First-principles data

Within r²SCAN+rVV10, the reaction I* + H* → HI(g) (recombinative desorption) at the two atoms of one dimer (Si-I and Si-H) on (001)-(2×1) surface of Si, clean away from the reaction site (cell cross-section 2.36 nm² parallel to the surface) (remark: not checked against measurements) is found to have a reaction energy to the separated products of 3.04 eV. Within hybrid DFT (HSE06), a Si dangling bond (backed by three Si, a model of the Pb1 centre) with added O near the interface of SiO2/Si(001) interface (located in Si, interface 2 at a distance of 0.7 Å) (remark: one site in one model; the passivant also bonds to other atoms; the defect moves or rebonds away from this site) is found to have a total spin magnetisation in charge state 0 of 1 μ_B, a length of the shortest bond formed by the O atom, with Si, charge state 0 of 1.635 Å, a partial charge of the oxygen atom from intrinsic atomic orbitals, charge state 0 of -0.88 e and a largest Hirshfeld atomic magnetic moment, on Si, in charge state 0 of 0.57 μ_B.